compound, symmetry, system, theory, remark, result
N on O's site in amorphous Ga-Zn oxide (Ga:Zn = 1:2), -, "at an O site originally bonded to Ga at 1.85 Å, Zn at 1.97 Å, Zn at 2.02 Å, Zn at 2.12 Å", HISS, "a learned potential made the glass; not checked against measurements, and a related check on crystals missed; a single hole may be bound too weakly; one site in one model", (+/0) defect level below the bottom of the conduction band 2.26 eV; (0/-) defect level below the bottom of the conduction band 0.94 eV; (+/0) defect level above the top of the valence band 1.40 eV; (0/-) defect level above the top of the valence band 2.72 eV
Ru3LuB2, "P6/mmm, #191", r2SCAN structure, HSE06 + Boltzmann transport with a constant relaxation time, the same calculation in r2SCAN missed its lab check on Hall coefficients for a constant mean free path, "normal Hall coefficient at 295 K (low field along a, negative for n-type conduction) 1.53 ×10⁻¹⁰ m³/C; ordinary part of the weak-field Hall coefficient at 295 K for H//c (RH < 0 if electron-like) 2.29 ×10⁻¹⁰ m³/C; ordinary Hall effect (OHE) coefficient averaged over orientations at 295 K (weak field, negative for electrons) 1.78 ×10⁻¹⁰ m³/C"
interstitial H2 in a-InGaZnO with In:Ga:Zn = 4:1:1, -, "Fermi level at the conduction band minimum, against H2 gas", DD-PBE0, a learned potential made the glass; not checked against measurements, "σ(E_form) over void-adjacent sites (intact H2, q = 0) 0.16 eV"
clean Cu(111), -, "reaction [C8H17S]* + HfCl4 → Cl* + [C8H17S]HfCl3 at a full inhibitor layer of 1-octanethiol (bound by OctSH → C8H17S* + ½ H2; 6.1 per nm²), less one molecule per cell,, 1.48 nm² cell, gas at 10 Pa", transition-state theory on optB88-vdW//r2SCAN+rVV10, "not checked against measurements; from a constrained structure, not a true saddle; the products lie above the transition state; the top may be a constrained point on the way into the layer; with estimated vibrations", "Arrhenius activation energy of the surface reaction starting from the adsorbed state at 250 °C 1.54 eV; common logarithm of the forward reaction rate coefficient (per second, from the adsorbed state) at 250 °C -2.8; log10 of the reaction probability at 250 °C -13.3"